Computed values

1. interstitial O in the HfO$_{2}$/Si(001) interface region, 0.5 Å into the amorphous HfO2 from interface 1, the upper (001) face of Si against HfO2, bonded to 1 Hf + 2 Si at charge 0, bonded to 1 Hf + 1 Si at charge -2: TASK (remark: one site in one model; one charge is only metastable; includes a wider rearrangement of the stack; the defect moves or rebonds away from this site; not converged with the cell's size; the same calculation in HSE06 missed its lab check) thermodynamic transition level ε(0/-2) relative to the Si valence band maximum 1.42 eV
2. B_Si–H complex near the Si(001)/Si$_{4}$O$_{5}$N$_{2}$ interface, 1.1 angstroms inside the silicon from interface 1: HSE06 hybrid DFT (remark: one site in one model; one charge is only metastable; this method missed its lab check) thermodynamic transition level ε(+2/0) relative to the Si valence band maximum -0.26 eV
3. V_N defect in the interface region of Si$_{3}$N$_{4}$ on Si(111), 3-coordinated site (all Si) in amorphous Si$_{3}$N$_{4}$, 5.4 Å away from interface 1: HSE06 hybrid DFT (remark: one site in one model; one charge is only metastable; this method missed its lab check) thermodynamic transition level ε(+1/0) relative to the Si valence band maximum 1.33 eV, E$_{C}$ − E$_{t}$ (+1/0, Si) -0.20 eV, +1/0 CTL referenced to the VBM of amorphous Si$_{3}$N$_{4}$ 2.79 eV, E$_{C}$ − E$_{t}$ (+1/0, a-Si$_{3}$N$_{4}$) 1.65 eV
4. V_O defect in the interface region of Al$_{2}$O$_{3}$ on Si(001), lower Si(001) face, interface 2 with a-Al$_{2}$O$_{3}$, site 6.7 Å into the Al$_{2}$O$_{3}$, bonded to 3 Al: HISS (remark: one site in one model; a lower structure may be missing; the same calculation in HSE06 missed its lab check) thermodynamic transition level ε(+2/+1) relative to the Si valence band maximum 1.00 eV